DFT results

Formula  System  Functional  Transition-state C–H bond length for the bond being broken [Å]  Imaginary frequency of the transition state (magnitude, rigid slab) [cm⁻¹]  net Bader charge on the adsorbate in the activated complex [e]  ZPE correction to E_a,fwd [eV]
elementary step CH3CH(CH3)OH* → CH3CH(CH2)OH* + H* on EtCp-covered Ru(0001) (1.9 EtCp nm⁻²)  supercell area of 1.59 nm²  rev-vdW-DF2  1.51  911  -0.20  -0.16